rhombohedral Zr8O3N4 (space group R-3m) by r2SCAN -> incompressibility 216 GPa
orthorhombic VW2B4 (space group Immm) by r2SCAN -> net spin moment 0.00 μB/atom
orthorhombic InAl2N3 (space group Cmc2_1) by r2SCAN -> mass density 4.92 g/cm3, energy above the convex hull of competing phases 8 meV/atom, E_coh per atom 5.11 eV atom⁻¹
tetragonal LiHfON (space group P4/mmm) by r2SCAN -> G-modulus 164 GPa, E 393 GPa